crystal & space group & system & functional & surface energy γ [J m⁻²] \\
\hline
YHO & Pnma & (301) face & r2SCAN & 0.93 \\
Mn$_{4}$FeCo$_{3}$ & Immm & (001) face & r2SCAN & 2.16 \\